Computed values

Calculations on HfZrN₂ (space group No. 166) with DFT-LDA (remark: doubtful: it includes the strain energy of another functional's geometry) yield a ΔE relative to P6̄m2 of -45.90 meV atom⁻¹.